| Formula | System | Method | Remark | Result |
|---|---|---|---|---|
| TiSi2(001) (Strukturbericht C54, clean surface) | surface Ti atom (bonded to 7 Si, and to Cl of the adsorbate; 0.1 Å above the adsorbate-free surface's top heavy atom) beside intact adsorbed AlCl3, coverage 0.64 × 10¹⁴ cm⁻² | PBEsol ΔSCF on r²SCAN+rVV10 geometries | its lab check passed, but had no case like this; the thin slab distorts; the surface is metastable, as it has a lower form; at best metastable, as a reacted form is lower; a bond of the surface opens | XPS chemical shift of Ti 2p3/2 from the substrate component 0.63 eV |
| bare TiN(100) | surface Ti atom (bonded to 5 N, and to Cl of the adsorbate; level with the adsorbate-free surface's top heavy atom; one of 4 alike) beside intact adsorbed TiCl4, coverage 0.86 per nm² | PBEsol ΔSCF on r²SCAN+rVV10 geometries | its lab check passed, but had no case like this | XPS chemical shift of Ti 2p3/2 from the substrate component 0.12 eV |
| bare TiO2 anatase (101) surface | surface Ti atom (bonded to 5 O, and to Cl of the adsorbate; 0.7 Å below the adsorbate-free surface's top heavy atom; one of 2 alike) beside reacted MoOCl4 (split into Cl3MoO (on O and Ti) and Cl (on Ti)), coverage 0.86 × 10¹⁴ cm⁻² | HSE06 ΔSCF on r²SCAN+rVV10 geometries | its lab check passed, but had no case like this; other products may be lower; less sure for a transition metal in a compound | XPS chemical shift of Ti 2p3/2 from the substrate component -0.22 eV |
| a-Al2O3 functionalized with OH at 7.2 groups/nm² | Ti atom (bonded to 4 I, and to 2 O of the surface) of intact adsorbed TiI4, coverage 0.90 × 10¹⁴ cm⁻² | r²SCAN ΔSCF on r²SCAN+rVV10 geometries | not checked against measurements; one small patch, and a learned potential made the glass; the surface is metastable, as it has a lower form; partly dissociated, with a bond stretched by over 18%; a bond of the surface opens; less sure for a transition metal in a compound | core-level Ti 2p3/2 binding-energy shift (relative to Ti bonded to 4 I in gaseous titanium tetraiodide) -1.10 eV; initial-state part of the Ti 2p3/2 shift (relative to Ti bonded to 4 I in gaseous titanium tetraiodide) -0.23 eV; final-state (screening) part of the Ti 2p3/2 shift (relative to Ti bonded to 4 I in gaseous titanium tetraiodide) -0.87 eV |
| pristine RuAl(110) | Ti atom (in I3Ti; bonded to 3 I, and to 2 Ru and 2 Al of the surface) of reacted TiI4 (split into I3Ti (on Al and Ru) and I (on Al and Ru)), coverage 1.00 × 10¹⁴ cm⁻² | RPBE ΔSCF on r²SCAN+rVV10 geometries | not checked against measurements; other products may be lower; less sure for a transition metal in a compound | core-level Ti 2p3/2 binding-energy shift (relative to Ti bonded to 4 I in gaseous titanium tetraiodide, after adding the adsorbate-free surface's work function) -3.69 eV |